DFT results

Within PBE0-D3(BJ)/SMD//B3LYP-D4 with 12 explicit outer waters, H⁺ release from C3H7NO2S forming C3H6NO2S⁻ in aqueous medium (ligand, in any protonation state: L-cysteinate) (remark: the method's mean absolute error on like measurements is 1.6 log units) is found to have an acidity constant pK_a at 25 °C of 7.9.

the ionization of [Mn(C3H4N2)(H2O)5]²⁺ in water to H⁺ and the conjugate base [Mn(C3H4N2)(OH)(H2O)4]⁺ (ligand, in any protonation state: imidazole) was studied in PBE0-D3(BJ)/SMD//B3LYP-D4 with no outer waters and a literature proton hydration energy (remark: the same calculation in ωB97M-V/SMD missed its lab check; the method's mean absolute error on like measurements is 4.1 log units), where its acidity constant pK_a at 25 °C equals 12.7.

Within r2SCAN-D4/SMD//B3LYP-D4 with no outer waters and a literature proton hydration energy, the aqueous deprotonation with ligand loss [Fe(C4H4O6)(H2O)4]⁺ → [Fe(C4H3O6)(H2O)3] + H2O + H⁺ (ligand, in any protonation state: L-tartrate) (remark: the same calculation in ωB97M-V/SMD missed its lab check; the method's mean absolute error on like measurements is 4.0 log units) is found to have an acidity constant pK_a at 25 °C of -0.5.

Within r2SCAN-D4/SMD//B3LYP-D4 with 12 explicit outer waters, the ionization of [RuO(H2O)5]²⁺ in water to H⁺ and the conjugate base [Ru(OH)3(H2O)3]⁺ (remark: the same calculation in ωB97M-V/SMD missed its lab check; the method's mean absolute error on like measurements is 2.6 log units) is found to have an acidity constant pK_a at 25 °C of -2.8.